First-principles data

compound  symmetry  case  functional  result
monoclinic In3Ga3PSb5  Pm  +2.4% uniaxial strain along [001]  r²SCAN  elastic strain energy 4.621 meV/atom; applied uniaxial stress (σ > 0 for tension) 2.088 GPa
FeSbO4  I41md  -1.2% biaxial strain in the (001) plane  HSE03  calculated band gap 2.59 eV
rhombohedral Sr4RhAg3 intermetallic  R-3m  -  r²SCAN  atomic volume 27.8 Å³/atom
rhombohedral BaLi4Sb2 (barium lithium antimonide)  R-3m  -  evGW0@r2SCAN  calculated lowest direct bandgap 1.948 eV; median optical excitation energy 4.214 eV